Simulation summary

We ran r2SCAN meta-GGA on La2ZrIr4Ga3 (P-4m2) and found that its average interband contribution to Im(ε) in the 800–2500 nm range is 32. We ran r2SCAN meta-GGA on Ba2AgAu6Sn (C2/m) and found that its real part of the dielectric function at 633 nm is -8.4 and its imaginary part of the dielectric function at 633 nm is 15.